| formula | system | theory | remark | isotropic ⁹¹Zr hyperfine coupling a [MHz] |
|---|---|---|---|---|
| m-ZrO2 | hafnium–nitrogen defect pair (Hf_Zr–N_O), charge 0, spin 1/2, on the O site with 3 Zr at a mean 2.09 Å, about C1 symmetry, nucleus: Zr with 6 O at 2.04 to 2.27 Å and 1 N at 2.20 Å, 2.2 Å from the atom with the most spin | hybrid DFT (HSE06) | this charge is never the stable one; the isotropic part is numerically unsure by about 3 MHz; the isotropic part lacks core polarization | 9.98 |